Q: What does r2SCAN meta-GGA give for Ti4Pd5Sb5 (I-4)?
A: The volume is 21 Å³/atom.

Task: estimate the r2SCAN meta-GGA result for triclinic Mg₂IrTcO₆ (magnesium iridium technetium oxide) (P1̄).
Answer: volume 11 Å³/atom